{"formula": "RbTaSCl₄", "sg": "C2, no. 5", "xc": "r2SCAN", "cell volume per atom [Å^3/atom]": 29.0}
{"formula": "AlIn₃NP₃", "sg": "Cm, no. 8", "case": "+1.2% shear strain between [100] and [010]", "xc": "r2SCAN", "elastic strain energy [meV per atom]": 0.309, "shear stress component [GPa]": 0.387}
{"formula": "PbO", "sg": "Pnma", "case": "-3% biaxial strain in the (100) plane, other dimensions held", "xc": "r2SCAN+rVV10", "lowest ω_opt(Γ) (< 0 if imaginary) [cm⁻¹]": 18.06}
{"formula": "MgHg₄STe₄", "sg": "Imm2, no. 44", "case": "-1% uniaxial strain along [001]", "xc": "r2SCAN", "remark": "without LO-TO splitting", "highest-frequency Γ mode without LO–TO splitting [cm⁻¹]": 307}
{"formula": "TaRhNiAu", "sg": "I4̄m2, no. 119", "xc": "HSE06", "enthalpy of formation [eV per atom]": -0.37}
{"formula": "ScAgTe₂", "sg": "P3m1, no. 156", "xc": "TPSS", "cell volume per atom [Å^3/atom]": 29.3}
{"formula": "InGa₂Al₂P₅", "sg": "I4̄m2, no. 119", "xc": "vdW-DF-C09", "hole effective mass m_h* harmonically averaged over directions [m_e]": 0.267}
{"formula": "TaNb₂Mo₂Rh", "sg": "I4mm, no. 107", "case": "at 16 GPa", "xc": "N12", "calculated band-gap energy [eV]": 0.00}